Calculated properties

Formula, Space group, Theory, ρλ along the worst axis [×10⁻¹⁶ Ω m²], Degree of transport spin polarisation [%]
ordered Ba₀.₅Ca₀.₅, No. 51, r2SCAN, 112, 56